Computed values

r2SCAN meta-GGA predicts that BaAgP (space group P6$_3$/mmc) has a magnetic moment of 0.0 μB/atom.